silver metagermanate (Cmc2$_1$, #36); r2SCAN + SOC; energy separation of the spin-split valence bands 72 meV; spin-splitting parameter α of the valence band 0.37 eV Å; conduction-band spin splitting 0.00 meV; coefficient α of the linear-in-k spin splitting in the conduction band 0.12 eV Å
Ba4LaSn3O12 (Im-3m); DFT (r2SCAN); saturation magnetic polarisation J$_s$ 0.037 T; spin polarization at the Fermi level -96 %
FeB-type YbCu; DFT (r2SCAN); Yb 5d electron count per atom (filled states) 1.8; DOS-weighted average of E − E$_F$ over occupied Yb 5d states -2.32 eV; Yb 4f electron count per atom (filled states) 13.7; DOS-weighted average of E − E$_F$ over occupied Yb 4f states -0.33 eV; Cu 3d electron count per atom (filled states) 9.7; DOS-weighted average of E − E$_F$ over occupied Cu 3d states -3.26 eV
V-Zn-Al compound V$_2$ZnAl (P4/mmm, #123); DFT (r2SCAN); mean atomic volume 14.2 Å3/atom